Simulation summary

compound & case & functional & remark & result \\
\hline
antipolar orthorhombic (Pbca) Hf0.5Zr0.5O2 with Ca on 6.25% of the cation sites and compensating vacancies on 3.12% of the O sites & clamped to the polar phase's (111) plane at +2% biaxial strain, in its own lowest orientation, one quasi-random Hf15Zr15Ca2O62 cell & DFT-r2SCAN & not checked against measurements & shortest edge of the pseudocubic cell 5.080 Å; middle edge of the pseudocubic cell 5.156 Å; longest edge of the pseudocubic cell 5.309 Å \\
amorphous mixed oxide of indium, gallium and zinc in the atomic proportions 1:3:6 & O atom (bonded to 1 Ga and 3 Zn; 3.35 Å from the defect) at an O vacancy (charge 0; the missing O was bonded to 2 Ga and 2 Zn; nearest metals Ga at 1.5 Å, Zn at 1.6 Å, Zn at 2.3 Å, Ga at 2.7 Å and Ga at 3.5 Å) & LAK on r2SCAN geometries & such values missed their lab check; a learned potential made the glass; the sign means little, as η is near 1 & quadrupole coupling C_Q of ¹⁷O 1.92 MHz \\